| compound | space group | expt. | functional | remark | formation energy [eV/atom] |
|---|---|---|---|---|---|
| trigonal CrI6LiRb2 | P-3m1, no. 164 | - | r2SCAN+rVV10 | doubtful: it includes the strain energy of another functional's geometry | -1.45 |
| pyrochlore indium pyrosilicate | - | - | vdW-DF | doubtful: it includes the strain energy of another functional's geometry | -2.19 |
| tetragonal AlGa6N7 | I-4m2, no. 119 | - | DFT (PBEsol) | - | -0.70 |
| cubic AlC2SnTi6 | Fm-3m, no. 225 | - | r2SCAN-L | - | -0.64 |
| orthorhombic Ag2InSn3Zr2 | Fmmm, no. 69 | - | PET-OMat-S (machine-learned potential) | - | -0.26 |
| tetragonal HfRh5Y4 | P4/mmm, no. 123 | - | vdW-DF3-opt1 | doubtful: it includes the strain energy of another functional's geometry | -0.88 |
| orthorhombic SrNb2O6 (strontium metaniobate) | Pbam, no. 55 | - | TM | doubtful: it includes the strain energy of another functional's geometry | -2.94 |
| rhombohedral AuBiSn2 | R-3m, no. 166 | - | rMS-RPBEl | doubtful: it includes the strain energy of another functional's geometry | -0.08 |
| monoclinic AlCuTi2 | P21/m, no. 11 | - | PET-OMat-S (machine-learned potential) | - | -0.21 |
| orthorhombic BaS3Sn | Pnma, no. 62 | - | DFT (PBEsol) | - | -1.14 |
| NbSi2C3 | Imm2 | - | r2SCAN meta-GGA | - | 0.00 |
| Tl2CO3 | C2/m | formation enthalpy = -700 kJ/mol (298 K) | TM | doubtful: it includes the strain energy of another functional's geometry | -1.15 |